Calculated properties

Compound	Symmetry	System	Functional	Remark	Result
zinc blende AlN co-doped with 4.17% Ca and 4.17% Hf on the cation sites	-	zero stress, one Al44Ca2Hf2N48 special quasirandom structure (SQS)	DFT (PBEsol)	not checked against measurements	energy relative to the wurtzite phase 67.2 meV per formula unit
Si3Ge (P-4m2) containing 1.5×10²¹ B atoms/cm³ in place of 4.17% of the Si atoms	-	ordered alloy, periodic array of neutral dopants, site beside 4 Si, at the undoped r2SCAN lattice, site symmetry -42m, no spin-orbit coupling	LAK on r2SCAN geometries	the same calculation in HSE06 missed its lab check; another form is close in energy, and other methods may prefer it	computed E_g(doped) − E_g(undoped), taken between host-like band edges -0.097 eV
amorphous SiO2 containing one OH for every six silicon atoms (simulated as Si36O75H6)	-	one H2O molecule, energetically preferred site in one glass model, centered 2.56 Å from the nearest atom of the unperturbed network, closest approach O–H at 1.72 Å	rev-vdW-DF2 on r2SCAN+rVV10 geometries	not checked against measurements; the glass is a bond-switching model	E(host + dissolved gas) − E(host) − E(free gas) -0.66 eV
[Zr(C2O4)(OH)2(H2O)3] species in an aqueous medium	-	pentagonal bipyramidal, singlet, ligand bound by 2 carboxyl O; ligand, in any protonation state: oxalate	B3LYP-D4/C-PCM with no outer waters	-	maximum harmonic frequency ω_max 3830 1/cm
SiH2F2 on the Mo/Si-terminated (110) surface of tetragonal MoSi2	-	-	detailed balance with unit sticking on optB88-vdW//rev-vdW-DF2	the same calculation in rev-vdW-DF2 missed its lab check on binding energies	log₁₀ of the desorption rate coefficient in s⁻¹ at 200 °C 4.4; log₁₀ of the desorption rate coefficient in s⁻¹ at 300 °C 6.5; log₁₀ of the desorption rate coefficient in s⁻¹ at 400 °C 7.9
interfacial In in the Cu(111)/N-TiN(111) coincidence interface (N-terminated TiN)	-	areal solute density 1/0.66 nm⁻², commensurate 4:3 surface cells, θ = 30°, ε(TiN) = -2.4%, -2.4%	DFT (r2SCAN)	not checked against measurements; an idealized interface, with no sites tried inside the TiN	E_seg at the most favorable segregation site, relative to a substitutional site in bulk Cu (negative if bound) 0.01 eV
reaction Ni(iPr-dad)2(g) + 2 SiH4(g) → NiSi2(s) + 4 CH3CN(g) + 4 C2H4(g) + 6 H2(g)	-	iPr-dad: 1,4-diisopropyl-1,4-diazabutadiene	RPBE//rev-vdW-DF2	this method missed its lab check, putting depositions too far uphill	ΔE_elec of reaction 3.20 eV; Δ_rG at 200 °C, p_i = 1 bar for every gas -5.96 eV; Δ_rG at 300 °C, p_i = 1 bar for every gas -7.62 eV; Δ_rG at 400 °C, p_i = 1 bar for every gas -9.28 eV
gas-phase dissociative electron attachment e⁻ + MoCl3(PMe3)2 → MoCl3(PMe3)⁻ + PMe3	-	-	B2GP-PLYP-D3(BJ)//ωB97X-D3(BJ)	not checked against measurements	thermochemical onset at 0 K -0.44 eV
isolated neutral K–Cr diatomic system	-	lowest potential curve found, separated-atom asymptote set to zero	scalar-relativistic MP2	not checked against measurements	interaction energy ΔE_int at 0.2 Å 8743.7 eV; interaction energy ΔE_int at 0.25 Å 5499.9 eV; interaction energy ΔE_int at 0.3 Å 3604.9 eV; interaction energy ΔE_int at 0.35 Å 2441.8 eV; interaction energy ΔE_int at 0.4 Å 1700.4 eV; interaction energy ΔE_int at 0.45 Å 1223.7 eV
Si(111), with one H on each top Si atom	-	etch step (*Si)3SiH + Cl2(g) → (*Si)3SiCl + HCl(g) (Cl2 replacing H), 1.15 nm² cell	transition-state theory on r2SCAN+rVV10	this method missed its lab check on barriers; a lower path may exist	log10 of the gas-surface reaction rate per open site in s⁻¹ at 1 Torr and 25 °C, gas phase as the initial state 0.4; log10 of the gas-surface reaction rate per open site in s⁻¹ at 1 Torr and 250 °C, gas phase as the initial state 1.6; log10 of the gas-surface reaction rate per open site in s⁻¹ at 1 Torr and 600 °C, gas phase as the initial state 2.3; lg(k/s⁻¹) at 25 °C, reactant already adsorbed 6.8; lg(k/s⁻¹) at 250 °C, reactant already adsorbed 9.3; lg(k/s⁻¹) at 600 °C, reactant already adsorbed 10.7
anatase cell of 8 TiO2 units in which phosphorus replaces 1 of the titanium atoms and nitrogen replaces 1 of the oxygen atoms	-	most stable configuration found, fully relaxed cell, P1 symmetry	r2SCAN+rVV10	not checked against measurements	normalised weight w_O at the valence band edge 0.53; normalised weight w_N at the valence band edge 0.40; normalised weight w_Ti at the valence band edge 0.07; Ti-projected weight of the conduction band edge 0.96
Cu3Pt9B5	#189	r2SCAN-relaxed structure	r2SCAN + Boltzmann transport with a constant relaxation time	this method missed its lab check on Hall coefficients for a constant mean free path; the mean Hall coefficient's sign depends on the scattering that is assumed; so anisotropic that a polycrystal's value can lie far from the mean	low-field Hall coefficient R_0 for H ∥ a at T = 295 K -0.811 ×10⁻¹⁰ m³/C; ordinary weak-field Hall coefficient at 295 K with the field along the c axis (negative for electron-like carriers) 4.62 ×10⁻¹⁰ m³/C; orientation-averaged normal Hall coefficient at 295 K (low field, negative for n-type conduction) 0.999 ×10⁻¹⁰ m³/C